With LAK on r²SCAN geometries, we obtain for an O atom (bonded to 2 In, 1 Ga and 1 Zn; 2.74 Å from the defect) at an O vacancy holding one H (charge +1; as H on metal; the missing O was bonded to 1 In and 2 Ga; nearest metals Ga at 1.7 Å, Ga at 2.2 Å, In at 2.3 Å, In at 3.0 Å and Zn at 3.4 Å) in a-In–Ga–Zn–O with cation ratio In:Ga:Zn = 2:1:1 (remark: such values missed their lab check; a learned potential made the glass) a C_Q (e²qQ/h) of ¹⁷O of -1.84 MHz.
With LAK on r²SCAN geometries, we obtain for an O atom (bonded to 2 Ga and 1 Zn at 1.84 to 1.95 Å) (the higher in coupling of 2 such) in amorphous In-Ga-Zn oxide (In:Ga:Zn = 1:3:6) (defect-free, quenched sample 8) (remark: such values missed their lab check; a learned potential made the glass) a C_Q (e²qQ/h) of ¹⁷O of 4.29 MHz.
With LAK on r²SCAN geometries, we obtain for an O atom (neighbours Ga at 1.88 Å (which has 4 O), Zn at 2.01 Å (4 O), Zn at 2.04 Å (4 O), Zn at 2.07 Å (4 O); 3.14 Å from the defect) at an O vacancy (charge +2; the missing O was bonded to 2 Ga and 1 Zn; nearest metals Ga at 3.0 Å, Zn at 3.0 Å, Ga at 3.0 Å, Ga at 3.0 Å and Ga at 3.7 Å) in amorphous Ga-Zn-O with Ga:Zn = 1:1 (remark: such values missed their lab check; a learned potential made the glass; includes a lasting rearrangement of the glass) a C_Q (e²qQ/h) of ¹⁷O of 2.66 MHz and an asymmetry parameter η of the electric field gradient tensor of 0.88.
Calculations on an O atom (of a hydroxyl; neighbours Zn at 2.05 Å (which has 4 O), In at 2.16 Å (4 O); H at 0.968 Å; 0.97 Å from the defect) at interstitial H (charge -1; as a hydroxyl; nearest metals Zn at 2.4 Å, Zn at 2.5 Å, In at 2.6 Å, Ga at 2.9 Å and Ga at 3.3 Å) in a-In–Ga–Zn–O with cation ratio In:Ga:Zn = 2:3:1 with LAK on r²SCAN geometries (remark: such values missed their lab check; a learned potential made the glass; metals trap two of the electrons, and in HSE06 such forms are almost never as stable as charge +1; includes a lasting rearrangement of the glass) yield a C_Q (e²qQ/h) of ¹⁷O of -6.45 MHz and an asymmetry parameter η of the electric field gradient tensor of 0.36.
Calculations on an O atom (bonded to 1 In and 2 Ga at 1.83 to 2.15 Å) (the lower in coupling of 2 such) in amorphous In-Ga-O with In:Ga = 2:1 (quenched sample no. 7, free of defects) with LAK on r²SCAN geometries (remark: such values missed their lab check; a learned potential made the glass) yield a C_Q (e²qQ/h) of ¹⁷O of -3.45 MHz.
With LAK on r²SCAN geometries, we obtain for an O atom (bonded to 3 In; to 4 In without the defect; 3.19 Å from the defect) at interstitial H (charge -1; as H on metal; nearest metals In at 1.8 Å, In at 1.9 Å, Zn at 3.0 Å, In at 3.2 Å and Ga at 3.2 Å) in a-In–Ga–Zn–O with cation ratio In:Ga:Zn = 3:2:1 (remark: such values missed their lab check; a learned potential made the glass; usually not the lowest form at this charge; includes a lasting rearrangement of the glass) a C_Q (e²qQ/h) of ¹⁷O of 3.82 MHz.
With HSE06 on r²SCAN geometries, we obtain for an O atom (bonded to 2 Ga and 1 Zn; 3.72 Å from the defect) at interstitial H (charge -1; as H on metal; nearest metals In at 1.9 Å, Ga at 1.9 Å, Zn at 2.6 Å, Ga at 2.8 Å and Zn at 3.1 Å) in a-In–Ga–Zn–O with cation ratio In:Ga:Zn = 1:4:1 (remark: such values missed their lab check; a learned potential made the glass; usually not the lowest form at this charge; includes a lasting rearrangement of the glass) a C_Q (e²qQ/h) of ¹⁷O of 4.82 MHz.
With r2SCAN meta-GGA, we obtain for an O atom (of a hydroxyl; neighbours Ga at 1.88 Å (which has 4 O), Zn at 2.07 Å (4 O); H at 0.969 Å; 0.97 Å from the defect) at interstitial H (charge -1; as a hydroxyl; nearest metals Ga at 2.4 Å, Zn at 2.6 Å, In at 3.0 Å, Ga at 3.1 Å and Ga at 3.5 Å) in a-In–Ga–Zn–O with cation ratio In:Ga:Zn = 1:2:1 (remark: such values missed their lab check; a learned potential made the glass; it may ionize in a larger cell; metals trap two of the electrons, and in HSE06 such forms are almost never as stable as charge +1; the sign means little, as η is near 1) a C_Q (e²qQ/h) of ¹⁷O of -6.81 MHz and an asymmetry parameter η of the electric field gradient tensor of 0.87.
Calculations on an O atom (bonded to 4 Ga; to 3 Ga without the defect; 3.33 Å from the defect) at interstitial H (charge -1; as a hydroxyl; nearest metals Ga at 2.4 Å, Ga at 2.4 Å, Ga at 2.6 Å, Ga at 2.6 Å and Ga at 2.6 Å) in Ga2O3 in the amorphous state with LAK on r²SCAN geometries (remark: such values missed their lab check; a learned potential made the glass; metals trap two of the electrons; includes a lasting rearrangement of the glass; the sign means little, as η is near 1) yield a C_Q (e²qQ/h) of ¹⁷O of -1.98 MHz.
Calculations on an O atom (bonded to 1 In and 2 Ga at 1.82 to 2.13 Å) (the 2nd highest in coupling of 3 such) in amorphous In-Ga oxide (In:Ga = 1:5) (defect-free, quenched sample 8) with r²SCAN with semicore states (remark: such values missed their lab check; a learned potential made the glass) yield a C_Q (e²qQ/h) of ¹⁷O of 4.94 MHz.
With r²SCAN with semicore states, we obtain for an O atom (bonded to 3 Ga at 1.86 to 1.92 Å) in amorphous In-Ga-Zn oxide (In:Ga:Zn = 1:3:2) (defect-free, quenched sample 6) (remark: such values missed their lab check; a learned potential made the glass) a C_Q (e²qQ/h) of ¹⁷O of 4.73 MHz.
With HSE06 on r²SCAN geometries, we obtain for an O atom (bonded to 4 In; 3.35 Å from the defect) at interstitial H (charge -1; as a hydroxyl; nearest metals Zn at 2.6 Å, In at 2.9 Å, In at 2.9 Å, Ga at 3.0 Å and In at 3.1 Å) in a-In–Ga–Zn–O with cation ratio In:Ga:Zn = 3:1:1 (remark: such values missed their lab check; a learned potential made the glass; it may ionize in a larger cell; metals trap two of the electrons, and in HSE06 such forms are almost never as stable as charge +1) a C_Q (e²qQ/h) of ¹⁷O of 2.52 MHz.
Calculations on an O atom (bonded to 2 In and 2 Zn; 3.07 Å from the defect) at an O vacancy with one H 2.5 Å away (charge -1; as H on metal; the missing O was bonded to 2 In and 2 Zn; the metals nearest to the vacant site are In at 1.6 Å, In at 1.9 Å, In at 2.5 Å, Zn at 2.5 Å and Zn at 2.8 Å) in amorphous In-Ga-Zn oxide (In:Ga:Zn = 5:1:6) with HSE06 on r²SCAN geometries (remark: such values missed their lab check; a learned potential made the glass; it may ionize in a larger cell; metals trap two of the electrons, and in HSE06 such forms are almost never as stable as charge +1; includes a lasting rearrangement of the glass; the sign means little, as η is near 1) yield a C_Q (e²qQ/h) of ¹⁷O of -2.87 MHz.
Calculations on an O atom (bonded to 3 Ga; 2.68 Å from the defect) at interstitial H (charge +1; as a hydroxyl; nearest metals Ga at 2.3 Å, Zn at 2.3 Å, Ga at 2.6 Å, Ga at 2.7 Å and Ga at 2.8 Å) in amorphous Ga-Zn-O with Ga:Zn = 5:1 with LAK on r²SCAN geometries (remark: such values missed their lab check; a learned potential made the glass; includes a lasting rearrangement of the glass) yield a C_Q (e²qQ/h) of ¹⁷O of 5.40 MHz.
Calculations on an O atom (bonded to 1 Ga and 3 Zn; 3.60 Å from the defect) at interstitial H (charge +1; as a hydroxyl; nearest metals Zn at 2.4 Å, Ga at 2.4 Å, Zn at 2.6 Å, In at 2.7 Å and Ga at 3.3 Å) in a-In–Ga–Zn–O with cation ratio In:Ga:Zn = 1:1:4 with LAK on r²SCAN geometries (remark: such values missed their lab check; a learned potential made the glass; includes a lasting rearrangement of the glass; the sign means little, as η is near 1) yield a C_Q (e²qQ/h) of ¹⁷O of 3.26 MHz.
Calculations on an O atom (bonded to 3 In; 2.85 Å from the defect) at an O vacancy holding one H (charge -1; as H on metal; the missing O was bonded to 3 In and 1 Ga; nearest metals Ga at 1.8 Å, In at 2.2 Å, In at 2.4 Å, In at 2.5 Å and Ga at 3.4 Å) in amorphous In-Ga-Zn oxide (In:Ga:Zn = 2:1:2) with LAK on r²SCAN geometries (remark: such values missed their lab check; a learned potential made the glass; it may ionize in a larger cell; metals trap two of the electrons, and in HSE06 such forms are almost never as stable as charge +1; the sign means little, as η is near 1) yield a C_Q (e²qQ/h) of ¹⁷O of 1.87 MHz.
With HSE06 on r²SCAN geometries, we obtain for an O atom (bonded to 1 Ga and 2 Zn; 1.56 Å from the defect) at interstitial H (charge +1; as a hydroxyl; nearest metals Zn at 2.3 Å, Zn at 2.5 Å, Ga at 2.6 Å, Zn at 2.8 Å and Zn at 2.9 Å) in amorphous Ga-Zn-O with Ga:Zn = 1:2 (remark: such values missed their lab check; a learned potential made the glass) a C_Q (e²qQ/h) of ¹⁷O of 3.44 MHz.
Calculations on an O atom (bonded to 1 In and 3 Zn at 1.98 to 2.06 Å) in amorphous In-Zn-O with In:Zn = 1:3 (quenched sample no. 7, free of defects) with LAK on r²SCAN geometries (remark: such values missed their lab check; a learned potential made the glass; the sign means little, as η is near 1) yield a C_Q (e²qQ/h) of ¹⁷O of 1.21 MHz.
With LAK on r²SCAN geometries, we obtain for an O atom (bonded to 3 Zn; to 4 Zn without the defect; 3.49 Å from the defect) at interstitial H (charge +1; as a hydroxyl; nearest metals Zn at 2.4 Å, Zn at 2.5 Å, Zn at 2.5 Å, Zn at 2.6 Å and Zn at 2.6 Å) in amorphous Ga-Zn oxide (Ga:Zn = 1:5) (remark: such values missed their lab check; a learned potential made the glass) a C_Q (e²qQ/h) of ¹⁷O of 3.87 MHz.
Calculations on an O atom (bonded to 2 In and 1 Ga; to 2 In, 1 Ga and 1 Zn without the defect; 3.87 Å from the defect) at interstitial H (charge +1; as a hydroxyl; nearest metals Zn at 2.6 Å, In at 2.6 Å, In at 2.7 Å, Zn at 2.9 Å and Ga at 3.2 Å) in a-InGaZnO4 cooled at a rate of 270 × 10¹² K/s with LAK on r²SCAN geometries (remark: such values missed their lab check; a learned potential made the glass; includes a lasting rearrangement of the glass) yield a C_Q (e²qQ/h) of ¹⁷O of 3.89 MHz.
With HSE06 on r²SCAN geometries, we obtain for an O atom (bonded to 3 Ga and 1 Zn; to 2 Ga and 1 Zn without the defect; 2.79 Å from the defect) at an O vacancy holding one H (charge -1; as H on metal; the missing O was bonded to 3 Ga; nearest metals Ga at 1.2 Å, Ga at 1.8 Å, Ga at 2.8 Å, Ga at 2.9 Å and Zn at 3.5 Å) in amorphous Ga-Zn-O with Ga:Zn = 2:1 (remark: such values missed their lab check; a learned potential made the glass; metals trap two of the electrons) a C_Q (e²qQ/h) of ¹⁷O of -1.28 MHz.
Calculations on an O atom (bonded to 4 In at 2.09 to 2.51 Å) in amorphous In-Zn-O with In:Zn = 5:1 (quenched sample no. 6, free of defects) with LAK on r²SCAN geometries (remark: such values missed their lab check; a learned potential made the glass) yield a C_Q (e²qQ/h) of ¹⁷O of -3.05 MHz.
Calculations on an O atom (bonded to 1 In, 1 Ga and 2 Zn; 2.89 Å from the defect) at an O vacancy (charge +2; the missing O was bonded to 1 In, 2 Ga and 1 Zn; nearest metals Zn at 2.2 Å, Ga at 2.3 Å, Ga at 2.4 Å, In at 2.5 Å and Zn at 3.4 Å) in a-In–Ga–Zn–O with cation ratio In:Ga:Zn = 3:1:2 with HSE06 on r²SCAN geometries (remark: such values missed their lab check; a learned potential made the glass) yield a C_Q (e²qQ/h) of ¹⁷O of -2.96 MHz.
Calculations on an O atom (bonded to 4 In; 3.57 Å from the defect) at interstitial H (charge -1; as a hydroxyl; nearest metals Zn at 2.2 Å, In at 2.3 Å, In at 2.4 Å, In at 2.6 Å and Zn at 2.7 Å) in amorphous In-Zn-O with In:Zn = 2:1 with r2SCAN meta-GGA (remark: such values missed their lab check; a learned potential made the glass; it may ionize in a larger cell; metals trap two of the electrons, and in HSE06 such forms are almost never as stable as charge +1; includes a lasting rearrangement of the glass) yield a C_Q (e²qQ/h) of ¹⁷O of -1.31 MHz and an asymmetry parameter η of the electric field gradient tensor of 0.59.
Calculations on an O atom (bonded to 1 In and 2 Zn; 3.27 Å from the defect) at an O vacancy holding one H (charge -1; as H on metal; the missing O was bonded to 1 In and 2 Zn; nearest metals Zn at 1.7 Å, Zn at 1.9 Å, In at 2.1 Å, Zn at 3.3 Å and Zn at 3.5 Å) in amorphous In-Zn-O with In:Zn = 1:1 with LAK on r²SCAN geometries (remark: such values missed their lab check; a learned potential made the glass; it may ionize in a larger cell; metals trap two of the electrons, and in HSE06 such forms are almost never as stable as charge +1) yield a C_Q (e²qQ/h) of ¹⁷O of 4.47 MHz.
With LAK on r²SCAN geometries, we obtain for an O atom (bonded to 4 Zn; 2.81 Å from the defect) at an O vacancy (charge +2; the missing O was bonded to 2 In and 2 Zn; nearest metals Zn at 2.3 Å, Zn at 2.3 Å, In at 2.7 Å, In at 3.0 Å and Zn at 3.0 Å) in amorphous In-Zn oxide (In:Zn = 1:2) (remark: such values missed their lab check; a learned potential made the glass) a C_Q (e²qQ/h) of ¹⁷O of 3.01 MHz.
With LAK on r²SCAN geometries, we obtain for an O atom (of a hydroxyl; neighbours Zn at 1.99 Å (which has 5 O), Zn at 2.03 Å (4 O), In at 2.57 Å (4 O); H at 0.994 Å; 0.99 Å from the defect) at interstitial H (charge -1; as a hydroxyl; nearest metals Zn at 2.4 Å, Zn at 2.4 Å, Zn at 2.7 Å, Zn at 2.7 Å and Zn at 3.0 Å) in amorphous In-Zn-O with In:Zn = 1:5 (remark: such values missed their lab check; a learned potential made the glass; it may ionize in a larger cell; metals trap two of the electrons, and in HSE06 such forms are almost never as stable as charge +1; includes a lasting rearrangement of the glass; the sign means little, as η is near 1) a C_Q (e²qQ/h) of ¹⁷O of -4.21 MHz and an asymmetry parameter η of the electric field gradient tensor of 0.82.
Calculations on an O atom (bonded to 3 Ga; 2.72 Å from the defect) at an O vacancy holding two H (charge +2; as one H on metal and a hydroxyl; the missing O was bonded to 3 Ga; nearest metals Ga at 2.0 Å, Ga at 2.1 Å, Ga at 2.3 Å, Ga at 2.8 Å and Ga at 3.1 Å) in amorphous In-Ga-O with In:Ga = 1:2 with r2SCAN meta-GGA (remark: such values missed their lab check; a learned potential made the glass) yield a C_Q (e²qQ/h) of ¹⁷O of 5.55 MHz and an asymmetry parameter η of the electric field gradient tensor of 0.61.